Calculated properties

We ran HSE06 on an O-vacancy defect with NH added, near the a-HfO2/a-InGa3Zn2O8 heterointerface (0.7 Å into the a-InGa3Zn2O8 from interface 1) (remark: one site in one model; the glass itself may hold the carrier; the passivant doesn't stay bonded at the defect; includes a wider rearrangement of the stack; this method missed its lab check) and found that its (+4/0) charge transition level above the VBM of amorphous InGa3Zn2O8 is 2.11 eV.